Calculated properties

1. marcasite-type FeP<sub>2</sub> in Pnnm, #58: r2SCAN density 5.19 g cm⁻³, energy relative to the most stable decomposition products -37 meV atom⁻¹, cohesive energy 4.25 eV per atom; vs measured: density = 5.07 g/cm³ (X-ray)
2. K3BiCl6 in P42/m: r2SCAN+rVV10 density 3.09 g cm⁻³, energy relative to the most stable decomposition products 24 meV atom⁻¹, cohesive energy 3.22 eV per atom
3. Y<sub>8</sub>Sc<sub>7</sub>O<sub>20</sub>(AsO<sub>4</sub>) in P-1, #2, no spin: r2SCAN0 density 5.08 g cm⁻³
4. CoAl4 in Cmmm: MS2 density 3.69 g cm⁻³, DOS(E<sub>F</sub>) 0.20 per eV per atom
5. Y<sub>5</sub>Te<sub>7</sub> (yttrium telluride) in C2/m, #12: r2SCAN+rVV10 density 5.81 g cm⁻³, energy relative to the most stable decomposition products 34 meV atom⁻¹, cohesive energy 4.92 eV per atom, DOS(E<sub>F</sub>) 0.23 per eV per atom
6. MgNi<sub>4</sub>O<sub>8</sub> (magnesium nickel oxide) in R-3m, #166: r2SCAN density 4.78 g cm⁻³, energy relative to the most stable decomposition products -8 meV atom⁻¹, cohesive energy 4.62 eV per atom
7. Ag<sub>2</sub>CrF<sub>8</sub> (silver chromium fluoride) in P2<sub>1</sub>/c, #14: r2SCAN density 4.10 g cm⁻³, energy relative to the most stable decomposition products 29 meV atom⁻¹, cohesive energy 3.43 eV per atom
8. ordered ZnSe<sub>0.5</sub>S<sub>0.5</sub> in P3m1, #156: r2SCAN+rVV10 density 4.81 g cm⁻³, energy relative to the most stable decomposition products 16 meV atom⁻¹, cohesive energy 3.17 eV per atom
9. K<sub>2</sub>CdGeTe<sub>4</sub> in I-42m, #121: r2SCAN density 4.72 g cm⁻³, energy relative to the most stable decomposition products -14 meV atom⁻¹, cohesive energy 2.70 eV per atom
10. MnPdTe<sub>4</sub> (manganese palladium telluride) in C2/m, #12: r2SCAN+rVV10 density 7.30 g cm⁻³, energy relative to the most stable decomposition products 23 meV atom⁻¹, cohesive energy 3.32 eV per atom, DOS(E<sub>F</sub>) 0.39 per eV per atom
11. RbCuZrTe3 in Cmcm: r2SCAN+rVV10 density 5.67 g cm⁻³, energy relative to the most stable decomposition products -33 meV atom⁻¹, cohesive energy 4.01 eV per atom
12. Mg<sub>2</sub>HgTe<sub>3</sub> (magnesium mercury telluride) in Cmc2<sub>1</sub>, #36: r2SCAN+rVV10 density 5.17 g cm⁻³, energy relative to the most stable decomposition products 14 meV atom⁻¹, cohesive energy 2.71 eV per atom